* reaction of WH2Br3 with H2 to form WH3Br2 and HBr in the gas phase: ωB97X-D3(BJ) change in entropy from reactants to products at 298 K and 1 bar 21.8 J/(mol K), zero-point vibrational energy contribution to the heat of reaction 6.4 kJ/mol
* Co substituting for Sc at the coincidence interface of Al3Sc(111) with Ta-terminated WC-type TaN(0001), substituting for Sc 1.4 Å from the interface plane, one solute atom per 0.87 nm², matched at 1:4 surface cells, rotated by 0°, TaN strained by -1.6% and -1.6%: DFT-r2SCAN (remark: not checked against measurements; an idealized interface, with no sites tried inside the TaN) solute segregation energy, referenced to a substitutional site in bulk Al3Sc (negative values favour segregation) -0.68 eV
* amorphous In-Ga-Zn-O (In:Ga:Zn = 3:2:1), O atom (of a hydroxyl; neighbours Ga at 1.93 Å (which has 4 O), In at 2.33 Å (6 O), In at 2.60 Å (6 O); H at 0.973 Å; 0.97 Å from the defect) at interstitial H (charge +1; as a hydroxyl; nearest metals Ga at 2.4 Å, Zn at 2.7 Å, In at 2.7 Å, Ga at 2.8 Å and In at 3.2 Å): HSE06 on r²SCAN geometries (remark: such values missed their lab check; a learned potential made the glass) C_Q(¹⁷O) -5.96 MHz, EFG asymmetry parameter η 0.79
* atomic P on the stepped Ru(10-15) surface, 1.0 P atoms/nm², most stable site: BEEF-vdW on rescaled rev-vdW-DF2 geometries (remark: the same calculation in rev-vdW-DF2 missed its lab check on pure metals) reaction energy ΔE of PH3(g) → P(ads) + 3/2 H2(g) (ΔE < 0 exothermic) -2.74 eV
* gaseous GeCl3(StBu), name: (tert-butanethiolato)trichlorogermane: binary-encounter-Bethe (BEB) theory on Hartree-Fock orbitals with an ωB97M-V threshold (remark: this method missed its lab check) peak value of the total electron ionisation cross-section Q_ion 25.0 Å²
* O vacancy near the interface of HfO2/SiO2 on Si(001) (model 2), in amorphous HfO2, 0.3 Å away from interface 3, which is the second interface between SiO2 and HfO2, with 3 bonds to Hf: TASK (remark: one site in one model; a metastable level in HSE06; the same calculation in HSE06 missed its lab check) +1/0 trap level above the silicon valence band edge 0.55 eV
* N diffusion along the Σ3 (111)[1-10] symmetric tilt grain boundary in bcc Mo: DFT-PBEsol (remark: the same calculation in r2SCAN missed its lab check) Arrhenius activation energy for diffusion along [1-10], including any point-defect formation term 1.99 eV, Arrhenius activation energy for diffusion along [11-2], including any point-defect formation term 2.03 eV, activation energy difference relative to bulk diffusion, along the easiest direction 1.20 eV, minimum Q_gb plus segregation energy, relative to lattice diffusion -1.21 eV
* (0001)-oriented hexagonal La2O3 with a hydroxylated surface carrying 10.0 OH sites per nm², surface O atom (bonded to H and 2 La, and to Zr of the adsorbate; level with the adsorbate-free surface's top heavy atom) beside the adsorbed product of the step O-Zr(NMe2)3* + H2O → O-Zr(NMe2)2(OH)* + HNMe2 (earlier: Zr(NMe2)4 binds at O-H and loses NMe2 as HNMe2), adsorbed at a surface density of 0.83 × 10¹⁴ per cm²: r²SCAN ΔSCF on r²SCAN+rVV10 geometries (remark: its lab check passed, but had no case like this; one of several forms of this termination; the surface is metastable, as it has a lower form; the substrate's O line converged slowly; the product may have lower forms; a little less sure, as it converged slowly) O 1s chemical shift referenced to the substrate's own O 1s line 2.64 eV, O 1s final-state shift vs. the substrate line 1.33 eV
* gas-phase ion-pair formation e⁻ + Hf(NMe2)3(OAc) → Hf(NMe2)2(OAc)⁺ + NMe2⁻ + e⁻: B2GP-PLYP-D3(BJ)//ωB97X-D3(BJ) (remark: not checked against measurements) thermochemical onset at 0 K 8.61 eV
* gas-phase ion-pair formation e⁻ + MoF5(hmds) → MoF5⁻ + hmds⁺ (rearranged) + e⁻, hmds: bis(trimethylsilyl)amido: PBE0-D3(BJ)//ωB97X-D3(BJ) (remark: not checked against measurements) thermochemical onset at 0 K 4.81 eV
* rutile SnO2 (P42/mnm), Zn on Sn's site, charge 0, spin 1, about C2v symmetry, nucleus: O with 2 Sn at 2.14 to 2.16 Å and 1 Zn at 2.32 Å, with the most spin, mean of 2 alike: DFT-HSE06 (remark: a lower, rearranged state exists) ¹⁷O isotropic hyperfine coupling constant -25.3 MHz, axial component of the ¹⁷O hyperfine tensor, (A∥ − A_iso)/2 -66.9 MHz, ¹⁷O quadrupolar coupling constant C_Q -14.1 MHz, EFG asymmetry parameter η 0.41, Voronoi spin population of the atom 0.924 electrons, net s-electron spin within the atom's projector augmented-wave sphere 0.013 electrons
* reactant complex for gas-phase oxidative addition of CH3CH2I to Pt(CH3)2(CO) to give Pt(C2H5)(CH3)2I(CO), multiplicity = 1: ωB97X-D3(BJ) C–I separation for the bond that undergoes scission in the reaction 2.13 Å, carbon-iodine bond order from Mayer analysis for the bond that the reaction breaks 1.01, Pt-C internuclear distance for the bond formed in going from reactants to products 3.66 Å, Mayer bond index of the Pt-C bond that the reaction creates 0.00, Pt-I internuclear distance for the bond formed in going from reactants to products 2.68 Å, Mayer bond index of the Pt-I bond that the reaction creates 0.40
* β-Si3N4, Ti_Si–C_Si pair, total magnetic moment 1 μB for q = -1 and 0 μB for q = -2, metastable configuration at q = -2: HISS (remark: it has rearranged away from the named sites; this method missed its lab check) transition level ε(-1/-2) measured from the VBM 5.22 eV, transition level ε(-1/-2) measured down from the CBM 1.40 eV
* monoclinic HfO2, Zr_Hf–Zr_Hf pair, charge -1, spin 1/2, about C1 symmetry, nucleus: Zr with 7 O at 2.10 to 2.27 Å, part of the defect, 3.29 Å from the atom with the most spin: PBEsol on HSE06 geometries Voronoi spin population of the atom 0.206 electrons
* polar orthorhombic ZrO2 (space group 29) with cation-site In at 6.25% and compensating O vacancies on 1.56% of the O sublattice, biaxially strained (+2%) (111) film, single Zr30In2O63 SQS, coherent polarization reversal, O-crossing path through Pbcm (cation planes traversed): r²SCAN+rVV10 (remark: not checked against measurements) polarization switching barrier 167.5 meV per formula unit, energy of the switched state relative to the initial state, with the dopant sites unchanged 12.6 meV per formula unit, spontaneous polarisation along c, taken as half the switched charge 71.3 μC/cm², P_s along the film normal 40.6 μC/cm²
* cubic Y2O3 (Ia-3), Si on Y's site next to Zr on Y's site, in its lowest form at each charge: DFT-HSE06 (remark: the pair may not be bound; its two charges lie on unlike sites or axes; not checked against measurements) defect level E(+2/0) − E_v, hydrostatic strain with ΔV/V₀ = -1.5% 4.425 eV, defect level E(+2/0) − E_v, hydrostatic strain with ΔV/V₀ = +1.5% 4.299 eV, (+2/0) transition level above the valence band maximum under -2% biaxial (001) in-plane strain, for the lowest-energy orientation 4.409 eV, (+2/0) transition level above the valence band maximum under +2% biaxial (001) in-plane strain, for the lowest-energy orientation 4.219 eV, Fermi level above E_V at which the stable charge state changes between +2 and 0, for the lowest-energy defect orientation at -1% strain under uniaxial stress along [110] 4.340 eV, Fermi level above E_V at which the stable charge state changes between +2 and 0, for the lowest-energy defect orientation at +1% strain under uniaxial stress along [110] 4.321 eV
* a regular Al-O bond near the interface of Al2O3 on As-terminated In0.5Ga0.5As(001), 1.7 Å into the amorphous Al2O3 from interface 1, the upper As-terminated (001) face of In0.5Ga0.5As against Al2O3, total charge 0, reaction: Al-O + H2 → Al-H + H-O: r²SCAN+rVV10 + transition-state theory with a kT/h prefactor (remark: one path at one site in one model; may include a change elsewhere in the stack; not checked against measurements) log10 of the ZPE-corrected forward rate constant in s⁻¹ at 125 °C 1.0, log10 of the ZPE-corrected forward rate constant in s⁻¹ at 400 °C 6.1, log10 of the reverse-reaction rate per second with zero-point vibrational energy correction, 125 °C -4.6, log10 of the reverse-reaction rate per second with zero-point vibrational energy correction, 400 °C 2.8
* the reaction Ti(C6H6)2(g) + 14 H2(g) + 2 SiH4(g) → TiSi2(s) + 12 CH4(g): rev-vdW-DF2 (remark: this method missed its lab check, putting depositions too far uphill) reaction energy (electronic) -14.69 eV, Δ_rG at 200 °C, p_i = 1 bar for every gas -9.66 eV, Δ_rG at 300 °C, p_i = 1 bar for every gas -9.17 eV, Δ_rG at 400 °C, p_i = 1 bar for every gas -8.62 eV
* CH2CH(CH2)N adsorbate on NiAl(100), Al-terminated: rev-vdW-DF2 (remark: this method missed its lab check) E_form (ref. CH4(g), NH3(g), H2(g)) 0.93 eV
* ordered Hf0.5Zr0.5O2 (Pc, No. 7), Y_Hf–Ti_Hf pair, polar orthorhombic phase, Hf and Zr in alternate (001) planes, charge -1, atom: O with 1 Ti at 1.82 Å, 1 Zr at 2.24 Å and 1 Y at 2.34 Å, 1.8 Å from the defect: DFT-r2SCAN net Bader charge on O in the ground state -1.23 e, Bader charge difference Δq of O (defective minus pristine crystal) 0.09 e
* gas-phase abstraction Rh(EtCp)(cod) + H → Rh(cyclo[C(CHCH3)CHCHCHCH])(cod) + H2, cod: 1,5-cyclooctadiene: r²SCAN-D4//ωB97X-D3(BJ) (remark: the same calculation in ωB97M-V missed its lab check on activation energies) activation enthalpy at 298 K relative to the separated reactants on the doublet surface -17.5 kJ/mol
* gas-phase dissociation RuH(iPr-amd)(CO)2⁺ → RuH(iPr-amd)(CO)⁺ + CO, iPr-amd: N,N'-diisopropylacetamidinato: ωB97M-V//ωB97X-D3(BJ) (remark: not checked against measurements) reaction energy for dissociation at 0 K 1.68 eV
* hydrolysis of the Sn–O bond in the SnO2 cluster model Sn(OH)F2-OSn(OH)3 by H2O in aqueous solution, model with 3 extra explicit waters, bond hydrolysis in pure water: PBE0-D3(BJ)/SMD//B3LYP-D4 (remark: this method missed its lab check; the change with temperature is unreliable; the metal has fewer neighbors than in many solids, so may react far more easily than its film; the metal may hold too few waters; ωB97M-V's barriers on metals are below measured ones; forms with a further bridge, which can be much lower, were left out) log10 of the per-bond transition state theory rate in s⁻¹ at 80 °C in pure H2O 5.7, log10 of the per-bond transition state theory rate in s⁻¹ at 160 °C in pure H2O 7.0
* Ni2Si (Pnma, No. 62), Ar hopping between interstitial positions, Ar_Si configuration at rest, fastest-diffusing direction [010], Ar pressure 1 bar, dilute-solution approximation, compound formation suppressed: r²SCAN + harmonic transition-state theory (remark: not checked against measurements; the whole cell distorts with the interstitial, so it may depend much on the cell's size; the small cell strains the interstitial, raising its energy; the small cell strains the saddle, raising its energy; one hop wasn't confirmed by a DFT saddle, so a barrier may be higher; a lower path may have been missed; reaching this path from the most stable site may cost more) log₁₀ of the permeability Φ (atoms m⁻¹ s⁻¹) at 100 °C -147.5, log₁₀ of the permeability Φ (atoms m⁻¹ s⁻¹) at 400 °C -75.1, log₁₀ of the permeability Φ (atoms m⁻¹ s⁻¹) at 800 °C -41.4